DFT results

Task: estimate the r2SCAN meta-GGA result for the titanium-vacancy pair (Ti(Hf)–v(O)) in monoclinic HfO₂ (on the O site with 3 Hf neighbours at a mean 2.08 Å, net spin 2 μB at charge 0 and 1 μB at charge -1, in a metastable form at charge -1) (remark: the spin is unsure; the host also self-traps holes; such energies were too low in their lab check).
Answer: vertical emission energy for radiative hole capture at charge state -1 2.79 eV and vertical absorption energy for exciting a valence band electron to the defect at charge 0 4.55 eV

Task: estimate the RPBE//rev-vdW-DF2 result for the step HCHO* → CH₂* + O* on hfac-precovered Rh(111) (1.3 hfac/nm²) (1.57 nm² cell, hfac: hexafluoroacetylacetonate) (remark: any barrier to entering the layer is left out).
Answer: transition-state energy referenced to the vapour-phase reactant 0.77 eV

Task: estimate the PBEsol at r²SCAN's lattice result for C on N's site next to a vacancy of N in wurtzite AlN (space group P63mc) (charge +1, Cs symmetry, local vibrational mode: the only one, mainly a stretch of Al-C) (remark: may lie within the host's longitudinal optical band).
Answer: harmonic vibrational frequency 891 cm-1

Task: estimate the B3LYP-D4/C-PCM result for the first transition state in the aqueous cleavage of the Si-O bond of Si(OH)3-OH by HF2⁻ (2 further explicit waters, etchant at 1 mol/L, associative path; at this point: Si-F forms).
Answer: Si–O distance to the leaving group 1.650 Å, imaginary-mode frequency νi (magnitude) 150 cm-1, Si···F distance for the bond being formed 2.160 Å and forming bond–leaving group bond angle 82 degrees